Simulation summary

## fcc NpH2, under biaxial strain of +2.4% in the (001) plane
rVV10 results
remark: not the ground state
average DOS within approximately ±0.2 eV of the Fermi level: 1.290 states/eV per atom
Fermi velocity averaged over the Fermi surface: 1.385 10⁵ m/s
spin polarization around the Fermi energy: 70.97 %
largest local magnetic moment (spin contribution): 3.103 μ_B
strain energy per atom: 3.562 meV/atom
direction-averaged in-plane stress σ_ip (positive for tension): 1.839 GPa

## tetragonal AgGaTe2 [No. 122], at a pressure of 0.5 GPa
HSE06 hybrid DFT results
dilatation ΔV/V: -1.091 %